First-principles data

surface reaction SiH₂_ads → SiH_ads + H_ads on CoSi₂(110), Co/Si termination by RPBE//rev-vdW-DF2 (remark: not checked against measurements) -> reaction energy (each species adsorbed separately) -0.40 eV
otherwise H-passivated diamond(001)-2×1, reaction SiH3* → SiH2* + H* (decomposition of an adsorbed fragment; the group's H moves to a surface C atom that is bonded to its site) at the two atoms of one dimer (C-SiH3 and bare C), 1.01 nm² surface cell by r2SCAN+rVV10 (remark: not checked against measurements) -> reaction energy -0.56 eV
hydroxylated m-ZrO₂(1̄11) surface with 4.5 nm⁻² of bridging OH, reaction O-H* + (O)2Zr(NEtMe)2* → (O)3Zr(NEtMe)* + HNEtMe (later ligand exchange; following O-H* + Zr(NEtMe)4 → O-Zr(NEtMe)3* + HNEtMe and then O-H* + O-Zr(NEtMe)3* → (O)2Zr(NEtMe)2* + HNEtMe; the grafted Zr is bonded to four O of the surface), 1.33 nm² supercell by r2SCAN+rVV10 (remark: not checked against measurements; the initial surface has a lower form) -> reaction energy (to the separated products, at the best site found) 0.70 eV
CF₂C(O)CC(CF₃)O* dissociating to CF₃C(O)CC(CF)O* + F* on Al/Cu-terminated θ-CuAl₂(101) by optB88-vdW//rev-vdW-DF2 (remark: not checked against measurements) -> reaction energy (each species adsorbed separately) -1.52 eV
amorphous Si3N4 with 4.3 NH2 and 4.3 NH per nm², etch step (*N)SiF3 + HCl(g) → *NH + SiClF3(g) (HCl breaking the last Si-N back bond; once the site has reacted with 2 HF), at the Si that starts bonded to F at 1.57, F at 1.58, F at 1.59 and N at 1.68 Å, whose 1.68 Å bond breaks, 1.16 nm² cell by r2SCAN+rVV10 (remark: not checked against measurements; one patch of a glass that a learned potential made; one site of one small amorphous model; the reference surface relaxed to a lower form; the surface is metastable, as it has a lower form) -> reaction energy (from the separated reactants to the separated products, at the best site found) -0.22 eV
N₂H₄* → 2 NH₂* step on Mo(110) bearing an adlayer of 12.5 CO/nm², surface cell area 1.12 nm² by optB88-vdW//rev-vdW-DF2 (remark: not checked against measurements) -> reaction energy (each species adsorbed separately) -1.28 eV
H-terminated Si₀.₅Ge₀.₅(100)-(2×1) with one H per dimer atom, etch step (*Ge)(*Si)GeH2 + H(g) → (*Ge)GeH3 + *Si• (H• breaking the Ge-Si back bond, from the Ge side; once the site has reacted with 1 H2), at a site with one Ge that starts bonded to H at 1.53, H at 1.54, Si at 2.39 and Ge at 2.43 Å, whose 2.39 Å bond breaks, 1.22 nm² cell by HSE06-D3(BJ)//r2SCAN+rVV10 (remark: not checked against measurements; one random arrangement of the alloy) -> reaction energy (from the separated reactants to the product) -0.90 eV
HCOOH(a) → HCO(a) + OH(a) on fluorine-precovered ruthenium (0001) at 11.8 F nm⁻², surface cell area 1.02 nm² by r2SCAN+rVV10//rev-vdW-DF2 (remark: not checked against measurements) -> reaction energy (each species adsorbed separately) 1.28 eV
reaction Ir(CH₂CHCH₂)* + H* → Ir* + CH₃CHCH₂* on Ir(100) by optB88-vdW//rev-vdW-DF2 (remark: this method puts whole depositions too far uphill) -> reaction energy (each species adsorbed separately) 0.44 eV
hydroxylated anatase TiO2(001), with 4.7 terminal OH per nm², reaction O-H* + SiH2(NEt2)2 → O-SiH2(NEt2)* + HNEt2 (first ligand exchange), 1.28 nm² cell by rev-vdW-DF2//r2SCAN+rVV10 (remark: not checked against measurements) -> reaction energy (from the separated reactants to the separated products) -0.99 eV, reaction energy (from the separated reactants to the adsorbed products, before desorption) -1.36 eV, desorption energy of the gaseous product 0.38 eV
reaction Si₂H₆* → SiH₃SiH₂* + H* on Rh(111) precovered with 1.3 hfac per nm², 1.57 nm² cell, hfac: hexafluoroacetylacetonate by optB88-vdW//rev-vdW-DF2 (remark: not checked against measurements; it may split as it lands) -> reaction energy (each species adsorbed separately) -2.74 eV
reaction SiCH3* → CH3* + Si* on Ni-terminated δ-Ni2Si(100) (axes b < a < c) precovered with 13.4 Si per nm², surface cell area 1.05 nm² by r2SCAN+rVV10//rev-vdW-DF2 (remark: not checked against measurements; the surface itself rearranges) -> reaction energy (each species adsorbed separately) -0.72 eV
decomposition of SiI₃N(CH₃)₂* into SiI₂N(CH₃)₂* and I* over the Mo/Si-terminated (110) facet of MoSi₂ in its tetragonal phase by optB88-vdW//rev-vdW-DF2 (remark: not checked against measurements; an adsorbate has partly split) -> reaction energy (each species adsorbed separately) -1.00 eV
the reaction SiH2Cl2* → SiH2Cl* + Cl* on Si-terminated C54-TiSi2(111) precovered with 1.7 C6H6 per nm², 1.82 nm² cell by r2SCAN+rVV10//rev-vdW-DF2 (remark: not checked against measurements; it may split as it lands) -> reaction energy (each species adsorbed separately) -0.31 eV
clean Si(001)-2×1, strained by +1.5% in its plane, reaction Bi (second layer) + Si (top layer) → Bi (top layer) + Si (second layer) (direct exchange between the top two layers; the two bonded atoms swap places directly, with no adatom or vacancy to help), 2.44 nm² cell by r2SCAN+rVV10 (remark: not checked against measurements; a bare dimer is flat rather than buckled in some state; on this stretched face a flat dimer may be lower) -> reaction energy -1.46 eV, reaction energy (to the product, at the best site found) -1.53 eV
cleavage of fluorine from surface-bound Al(C₂H₅)₂F, with Al(C₂H₅)₂ and F both staying adsorbed, on Ni₂Al₃(101̄1) terminated by aluminum by rev-vdW-DF2 (remark: this method puts whole depositions too far uphill) -> reaction energy (each species adsorbed separately) 0.07 eV
Al(CH₃CH(CH₂)CH₃)(EtCp)* → Al(EtCp)* + CH₃CH(CH₂)CH₃* at the Al/Ru-terminated RuAl(110) surface by rev-vdW-DF2 (remark: this method puts whole depositions too far uphill; an adsorbate's ring lies on the surface, and has nearly left its metal) -> reaction energy (each species adsorbed separately) 0.01 eV
amorphous phase of WO₃, reaction W-O + H2S → W-SH + H-O of one molecule with one W-O bond, at one 1.7 Å bond picked for a low transition state, with the attacked W bonded to 4 O, and the leaving O to 1 W by rev-vdW-DF2 on r2SCAN+rVV10 geometries (remark: the same calculation in r2SCAN+rVV10 missed its lab check on reaction energies; a learned potential made the glass; other bonds change too; its cells are open ones, with large voids; the search is unsure in glasses with a metal; the attacked bond doesn't fully break) -> reaction energy (from the free gas and the empty glass, negative if favourable) -0.93 eV
the reaction cyclo[C(CH3)(NCH3)N(CH3)SiH2]* → SiH2C(CH3)(NCH3)2* on Ni/Si-terminated NiSi(010) (axes b < a < c) by RPBE//rev-vdW-DF2 (remark: not checked against measurements; a bond is so stretched that an adsorbate may be little more than its pieces) -> reaction energy (each species adsorbed separately) -0.65 eV
elementary step Ni(CO)₃* + * → Ni(CO)₂* + CO* on Ni(111) by r2SCAN+rVV10//rev-vdW-DF2 (remark: this method puts whole depositions too far uphill) -> reaction energy (each species adsorbed separately) 0.09 eV
a-SiOCN (11 at.% H, Si₄₀O₄₀N₁₈C₁₀H₁₄ supercell), reaction Si-N + CH3OH → Si-OCH3 + H-N of one molecule with one Si-N bond, at one 1.75 Å Si–N bond selected for a low-energy product, attacked Si coordinated by 2 O and 2 N, leaving N by 3 Si at 125° and 126° to that bond by PBE0-D3(BJ) on r2SCAN+rVV10 geometries (remark: the same calculation in r2SCAN+rVV10 missed its lab check on reaction energies; the glass is a bond-switching model) -> reaction energy (from the free gas and the empty glass, negative if favourable) -1.39 eV
decomposition of Al(C₂H₅)₃F* to Al(C₂H₅)₂F* + C₂H₅* on D0₂₃-structured (I4/mmm) ZrAl₃(110) with Al termination by r2SCAN+rVV10//rev-vdW-DF2 (remark: this method puts whole depositions too far uphill) -> reaction energy (each species adsorbed separately) -0.47 eV
(0001) surface of α-Al₂O₃, hydroxylated with 15.3 bridging OH per nm², reaction O-H* + O-La(OH)2* → (O)2La(OH)* + H2O (condensation; following O-H* + LaCp3 → O-La(C5H5)2* + CpH and then O-La(C5H5)2* + H2O → O-La(C5H5)(OH)* + CpH and then O-La(C5H5)(OH)* + H2O → O-La(OH)2* + CpH; the grafted La is bonded to one O and two OH of the surface), 1.37 nm² supercell by rev-vdW-DF2//r2SCAN+rVV10 (remark: not checked against measurements) -> reaction energy (to the separated products) 1.49 eV, reaction energy (to the separated products, at the best site found) 1.28 eV, reaction energy (to the adsorbed products, before desorption) 0.49 eV, desorption energy of the gaseous product 1.00 eV
H elimination from adsorbed CH₂OH to adsorbed HCHO on Si-terminated ZrSi₂(021) (lattice axes c < a < b) by r2SCAN+rVV10//rev-vdW-DF2 (remark: not checked against measurements) -> reaction energy (each species adsorbed separately) -0.39 eV
the reaction Ni(dmap)2* → Ni(CH3N(CH3)CH2C(CH3)O)(dmap)* + H* on Al/Ni-terminated NiAl(110) precovered with 4.9 Al(CH3) per nm², 1.64 nm² cell, dmap: 1-dimethylamino-2-propoxide by optB88-vdW//rev-vdW-DF2 (remark: this method puts whole depositions too far uphill; the layer rearranges into a higher form than its reference, and a lower one may exist; an adsorbed state may be short-lived; close to its periodic image, so may depend on the cell's size) -> reaction energy (each species adsorbed separately) 0.61 eV
amorphous phase of Ta₂O₅, reaction Ta-O + H2S → Ta-SH + H-O of one molecule with one Ta-O bond, one representative site, d(Ta–O) = 2.02 Å, ∠Ta–O–Ta = 167°, attacked Ta bound to 6 O, leaving O to 2 Ta by PBE0-D3(BJ) on r2SCAN+rVV10 geometries (remark: the same calculation in r2SCAN+rVV10 missed its lab check on reaction energies; a learned potential made the glass; other bonds change too; the search is unsure in glasses with a metal; the attacked bond doesn't fully break) -> reaction energy (from the free gas and the empty glass, negative if favourable) 0.87 eV
α-cristobalite SiO₂(101) with single silanols (one OH per surface Si) at 4.9 per nm², reaction O-TaCl4* + AlHMe2 → O-TaHCl3* + AlMe2Cl (ligand swap with a co-reactant; following O-H* + TaCl5 → O-TaCl4* + HCl; the grafted Ta is bonded to one O and one OH of the surface), 1.63 nm² surface cell by HSE06-D3(BJ)//r2SCAN+rVV10 (remark: not checked against measurements) -> reaction energy (from the separated reactants to the separated products) -0.44 eV, reaction energy (from the separated reactants to the separated products, at the best site found) -0.52 eV, reaction energy (from the separated reactants to the adsorbed products, before desorption) -1.75 eV, desorption energy of the gaseous product 1.32 eV
non-crystalline SiC hydrogenated to 42 at.% H (cell formula Si₄₀C₄₄H₆₀), reaction Si-Si + HBr → Si-Br + H-Si of one molecule with one Si-Si bond, one representative reaction site, Si(a)–Si(b) = 2.39 Å, attacked Si(a) bonded to 1 H, 2 C, 1 Si, leaving Si(b) bonded to 2 C, 2 Si, ∠Si(a)–Si(b)–X = 95°, 115°, 130° by r2SCAN on r2SCAN+rVV10 geometries (remark: the same calculation in r2SCAN+rVV10 missed its lab check on reaction energies; the glass is a bond-switching model) -> reaction energy (from the free gas and the empty glass, negative if favourable) 1.49 eV
GaAs(110) terminated by one OH per top Ga and one H per top As, etch step *Ga + *AsH2 + HBr(g) → *Ga-Br + AsH3(g) (HBr turning AsH2 into AsH3; once the site has reacted with 1 HBr), 1.35 nm² surface cell by rev-vdW-DF2//r2SCAN+rVV10 (remark: not checked against measurements; other bonds change too; the surface is metastable, as it has a lower form) -> reaction energy (from the separated reactants to the separated products, at the best site found) -0.26 eV
reaction Hf(cyclo[CCHCHCHCH])(Cp)* → Hf(Cp)* + cyclo[CCHCHCHCH]* on Hf/N-terminated HfN(100) by RPBE//rev-vdW-DF2 (remark: this method puts whole depositions too far uphill) -> reaction energy (each species adsorbed separately) 0.82 eV
fluorinated rutile SnO2(110), with 9.3 F per nm², ligand transfer F* + Hacac → acac* + HF, which hands acac to a top Sn atom (originally bonded to 5 O and 1 F), 1.29 nm² cell by r2SCAN+rVV10 (remark: not checked against measurements; its electronic state is in doubt; sensitive to the slab's thickness; the product has a lower form) -> reaction energy (from the separated reactants to the separated products) 0.43 eV
3C-SiC(001)-2x1, H-covered except at the site, reaction H(g) + SiH3* → SiH2* + H2(g) (abstraction by a radical) at a surface Si atom, adjacent Si-H group, surface supercell of 1.52 nm² by ωB97M-V//r2SCAN+rVV10 (remark: not checked against measurements) -> reaction energy (from the separated reactants to the separated products) -0.67 eV, reaction energy (from the separated reactants to the adsorbed products, before desorption) -0.70 eV, desorption energy of the gaseous product 0.03 eV